Calculated properties

According to harmonic transition-state theory on r²SCAN+rVV10//rev-vdW-DF2, the reaction Al(N(CH3)2)* + H* → Al* + HN(CH3)2* on Al-terminated γ-TiAl(110) (remark: the same calculation in rev-vdW-DF2 missed its lab check on barriers; the slab's lower magnetic state isn't used) has a log10 of the forward rate constant in s⁻¹ (200 °C, per site at unit coverages) of -5.1, a log10 of the forward rate constant in s⁻¹ (300 °C, per site at unit coverages) of -1.8, a log10 of the forward rate constant in s⁻¹ (400 °C, per site at unit coverages) of 0.6 and a log10 of the backward rate constant in s⁻¹ (300 °C, per site at unit coverages) of 6.4.
According to r²SCAN, Ag substituting for Ru in amorphous Ru<sub>80</sub>P<sub>20</sub> (mean over sites) (remark: not checked against measurements; a learned potential made the glass; sites were chosen for an easy hop of the host's atom) has a binding energy to a neighbouring Ru vacancy (positive if they attract) of 0.42 eV and a barrier to hop into a neighbouring Ru vacancy of 0.66 eV.
According to r²SCAN, an O atom (bonded to 3 In and 1 Zn at 1.93 to 2.27 Å) in a-InZnO (In:Zn = 1:1) (defect-free, quenched sample 3) (remark: such values missed their lab check; a learned potential made the glass) has a quadrupole coupling C_Q of ¹⁷O of 2.11 MHz and a field-gradient asymmetry η of 0.38.
According to r²SCAN, an In atom (bonded to 6 O; 2.90 Å from the defect) at interstitial H (charge +1; as a hydroxyl; nearest metals Ga at 2.5 Å, Zn at 2.6 Å, In at 2.7 Å, In at 2.9 Å and In at 3.1 Å) in amorphous mixed oxide of indium, gallium and zinc in the atomic proportions 3:1:1 (remark: not checked against measurements; a learned potential made the glass; without the cell's charged background, about 0.2 eV higher per unit of positive charge; with the core hole its sign may differ) has an initial-state In 1s binding-energy shift (relative to its element's mean in the defect-free film) of 0.31 eV and an initial-state In 1s binding-energy shift (relative to the same atom without the defect) of 0.07 eV.
According to transition-state theory on CCSD(T)//PBE0-D3(BJ), the gas-phase reaction Cu(OMe) → CuH + HCHO (remark: not checked against measurements; a large T1 diagnostic) has a log10 of the high-pressure rate constant in s⁻¹ (200 °C) of 1.9, a log10 of the high-pressure rate constant in s⁻¹ (300 °C) of 3.9 and a log10 of the high-pressure rate constant in s⁻¹ (400 °C) of 5.2.
At the TASK level, interstitial C near the interface of SiO2 on 4H-SiC(1-100) (0.9 Å into the 4H-SiC from interface 1, bonded to 3 C at charge +2, bonded to 3 C + 1 Si at charge -4) (remark: one site in one model; includes a wider rearrangement of the stack; the defect moves or rebonds away from this site; not converged with the cell's size; an unsure charge correction; the same calculation in HSE06 missed its lab check) shows a transition level above valence band of 4H-SiC (0/-2) of 1.71 eV, a transition level above valence band of 4H-SiC (-2/-3) of 2.46 eV and a transition level above valence band of 4H-SiC (-3/-4) of 2.83 eV.
According to r²SCAN on r²SCAN+rVV10 geometries, a Si atom (bonded to 3 H, and to 3 Cu of the surface) of intact adsorbed SiH3 on bare Cu(111) (coverage 1.14 per nm²) has a Bader charge of Si (ground state) of 1.79 e, a Bader charge of Si (with the core hole, counting its charge) of 0.86 e and an adsorbate's gain of Bader electrons with the core hole (which overstates the charge transfer) of 0.93.
At the r²SCAN + T-matrix and Boltzmann transport level, substitutional Ce in carbon in No. 227 (neutral, 1e20 defects/cm³) (remark: this method missed its lab check) shows a mean phonon-defect scattering rate (4 THz) of 1800 ns⁻¹, a mean phonon-defect scattering rate (6 THz) of 41 ns⁻¹, a mean phonon-defect scattering rate (8 THz) of 39 ns⁻¹, a mean phonon-defect scattering rate (12 THz) of 76 ns⁻¹, a mean phonon-defect scattering rate (16 THz) of 150 ns⁻¹ and a mean phonon-defect scattering rate (24 THz) of 150 ns⁻¹.